DFT results

Q: What does optB88-vdW//r2SCAN+rVV10 give for the reaction O-[C4H12NSi]* + MoCl5 → O-MoCl4* + [C4H12NSi]Cl at a full inhibitor layer of bis(dimethylamino)dimethylsilane (bound by SiMe2(NMe2)2 + H* → SiC4H12N* + C2H7N; 2.0 per nm²), less one molecule per cell, on amorphous MoO<sub>3</sub> with 4.1 OH/nm² (model of the native oxide on Mo) (simulation cell cross-section 1.46 nm²) (remark: not checked against measurements; an unconfirmed saddle; one patch of a glass that a learned potential made)?
A: The saddle-point energy relative to the isolated reactants is 0.14 eV and the transition-state energy relative to the adsorbed state is 1.66 eV.

Q: What does transition-state theory on rev-vdW-DF2//r2SCAN+rVV10 give for MoCl5 adsorbed on a full inhibitor layer of p-toluidine (bound by toluidine → C7H8N* + ½ H2; 5.6 per nm²) on TiN(100) (clean surface) (simulation cell cross-section 1.78 nm²) (remark: not checked against measurements; the adsorbed precursor is ionized, so this holds only at about one per cell; with estimated vibrations)?
A: The activation energy for molecular desorption from the Arrhenius equation at 400 °C is 0.86 eV, the log10 of the molecular desorption rate constant in s⁻¹ at 250 °C is 8.5, the log10 of the molecular desorption rate constant in s⁻¹ at 400 °C is 10.4 and the log10 of the molecular desorption rate constant in s⁻¹ at 550 °C is 11.5.

Task: estimate the transition-state theory on r2SCAN+rVV10 result for the reaction Ta(NMe2)5 → Ta(NMe2)4* + NMe2* (Ta(NMe2)5 = pentakis(dimethylamido)tantalum) at a full inhibitor layer of aniline (bound by aniline → C6H6N* + ½ H2; 5.4 per nm²) on clean Cu(111) (surface cell area 1.48 nm², p = 10 Pa) (remark: not checked against measurements; a higher saddle may lie on the way; a product has no bond to the surface, and might desorb; a surface atom is drawn up, over an unknown barrier; an unconfirmed saddle; the product can fall back, so it assumes a further step that takes 1 s; with estimated vibrations).
Answer: log10 of the net rate per site in s⁻¹ at 150 °C, ignoring competing reactions -39.7, log10 of the net rate per site in s⁻¹ at 250 °C, ignoring competing reactions -35.0 and log10 of the net rate per site in s⁻¹ at 350 °C, ignoring competing reactions -31.7

Q: What does HSE06-D3(BJ)//r2SCAN+rVV10 give for the reaction F* + Hf(MeCp)2Me(OMe) → OMe* + Hf(MeCp)2MeF (Hf(MeCp)2Me(OMe) = methoxo(methyl)bis(methylcyclopentadienyl)hafnium) on amorphous Al2O3 with 7.2 F per nm² (2.22 nm² cell) (remark: r2SCAN+rVV10 missed its lab check on barriers; a higher saddle may lie on the way; one patch of a glass that a learned potential made; the slab has a lower form)?
A: The transition-state energy relative to the adsorbed state is 1.24 eV and the saddle-point energy relative to the isolated reactants is -1.08 eV.

Q: What does r2SCAN+rVV10 give for the reaction Ru(tmm)(CO)3 → C7H5O3Ru* + H* (by C-H scission; Ru(tmm)(CO)3 = tricarbonyl(trimethylenemethane)ruthenium) at a full inhibitor layer of 1-octanethiol (bound by OctSH → C8H17S* + ½ H2; 5.7 per nm²), less one molecule per cell, on clean Ru(0001) (simulation cell cross-section 1.57 nm²) (remark: not checked against measurements; a higher saddle may lie on the way; the inhibitors move aside, over an unknown barrier; the reference layer relaxed to a lower form; the top may be a constrained point on the way into the layer)?
A: The saddle-point energy relative to the isolated reactants is 1.09 eV and the TS energy on the inhibited surface relative to that on the uninhibited surface, each at its best site is 4.72 eV.

Q: What does r2SCAN+rVV10 give for the reaction O-H* + Cu(hfac)2 → O-Cu(hfac)* + Hhfac (Cu(hfac)2 = bis(hexafluoroacetylacetonato)copper) at a full inhibitor layer of (dimethylamino)trimethylsilane (bound by SiMe3(NMe2) + H* → SiC3H9* + C2H7N; 2.8 per nm²), less one molecule per cell, on amorphous SiO2 with 4.1 OH per nm² (1.45 nm² cell) (remark: an unconfirmed saddle; one patch of a glass that a learned potential made; the slab has a lower form)?
A: The TS H···O distance, shorter reacting contact is 1.06 angstrom, the longer forming-or-breaking H-O distance at the TS is 1.49 angstrom, the transition-state Cu···O separation, minimum of 3 reacting pairs is 1.86 angstrom and the largest of 3 reacting Cu–O interatomic distances at the saddle point is 2.36 angstrom.

Q: What does transition-state theory on rev-vdW-DF2//r2SCAN+rVV10 give for the reaction MoO2Br* + H2 → MoHOBr(OH)* on amorphous HfO<sub>2</sub> with 6.7 OH per nm², carrying the product of O-H* + MoO<sub>2</sub>Br<sub>2</sub> → O-MoO<sub>2</sub>Br* + HBr (surface cell area 1.19 nm², p = 10 Pa) (remark: not checked against measurements; one patch of a glass that a learned potential made; the product can fall back, so it assumes a further step that takes 1 s; with estimated vibrations)?
A: The log10 of the net rate per site in s⁻¹ at 150 °C, ignoring competing reactions is -19.3, the log10 of the net rate per site in s⁻¹ at 250 °C, ignoring competing reactions is -17.9, the log10 of the net rate per site in s⁻¹ at 350 °C, ignoring competing reactions is -17.0 and the log10 of the net rate per site in s⁻¹ at 450 °C, ignoring competing reactions is -16.3.

Q: What does transition-state theory on rev-vdW-DF2//r2SCAN+rVV10 give for the reaction O-H* + HfCl4 → O-HfCl3* + HCl at a full inhibitor layer of bis(dimethylamino)dimethylsilane (bound by SiMe2(NMe2)2 + H* → SiC4H12N* + C2H7N; 1.4 per nm²), less one molecule per cell, on Cu<sub>2</sub>O(100) with 5.6 bridging OH/nm² (model of native copper oxide) (surface cell area 1.43 nm², p = 10 Pa) (remark: not checked against measurements; from a constrained structure, not a true saddle; the true top may be higher; with estimated vibrations)?
A: The Arrhenius activation energy of the reaction from the adsorbed state at 250 °C is 0.59 eV, the base-10 logarithm of the unimolecular rate constant from the adsorbed state in s⁻¹ at 250 °C is 7.4 and the log10 of the reactive uptake coefficient at 250 °C is 0.0.

Q: What does transition-state theory on optB88-vdW//r2SCAN+rVV10 give for the reaction WF6 → WF5* + F* on bare W(110) (1.13 nm² cell, gas at 10 Pa) (remark: r2SCAN+rVV10 missed its lab check on sticking probabilities; a lower, reacted state exists)?
A: The log10 of the net rate per site in s⁻¹ at 150 °C, ignoring competing reactions is 4.2, the log10 of the net rate per site in s⁻¹ at 250 °C, ignoring competing reactions is 4.1, the log10 of the net rate per site in s⁻¹ at 350 °C, ignoring competing reactions is 4.1 and the log10 of the net rate per site in s⁻¹ at 450 °C, ignoring competing reactions is 4.1.

Task: estimate the r2SCAN+rVV10 result for the reaction MoO2Cl2 → MoO2Cl* + Cl* (opening one of the surface's Si-Ge bonds) on Si<sub>0.5</sub>Ge<sub>0.5</sub>(100) whose mixed Si-Ge dimers bear OH on Si and H on Ge, on alternating sides of the row (simulation cell cross-section 1.22 nm²) (remark: not checked against measurements; a structure isn't fully relaxed; its electronic state is in doubt; one random arrangement of the alloy; other bonds change too).
Answer: adsorbed-product state energy with respect to the isolated reactants -0.83 eV

Task: estimate the rev-vdW-DF2//r2SCAN+rVV10 result for the reaction MoO2Cl2 → MoO2Cl2* (between the inhibitors) at a full inhibitor layer of 3-hexyne (bound by hexyne + H* → C6H11*; 2.8 per nm²), less one molecule per cell, on wurtzite CoO(0001) with 5.7 bridging OH per nm² (a model of cobalt's native oxide) (1.40 nm² cell) (remark: not checked against measurements; a surface atom is drawn up, over an unknown barrier; the reference layer relaxed to a lower form; this method nearly closes the oxide's gap).
Answer: adsorbed-product state energy with respect to the isolated reactants -1.81 eV